When monoclinic CoPd5 (C2/m) is calculated with DFT (r2SCAN), the bulk modulus B is 179 GPa.
When rhombohedral HgGa4As4S (R3m) is calculated with Boltzmann equation in the hybrid HSE06, the κC/(κP + κC) at 300 K (phonon BTE, HSE06) is 1.58 %, the κL anisotropy (max/min) at 300 K from the HSE06 phonon BTE is 4.20, the lowest principal lattice thermal conductivity (LTC) at 300 K from an HSE06 phonon BTE calculation is 2.18 W/(m·K), the mode-averaged relative phonon linewidth ⟨Γ/ω⟩ (HSE06 + BTE, 300 K) is 1.21 %, the average κL at 300 K (HSE06, BTE) is 6.81 W/(m·K) and the HSE06 mean lattice thermal conductivity κ_lat at 300 K including boundary scattering in 20 nm grains is 2.79 W/(m·K).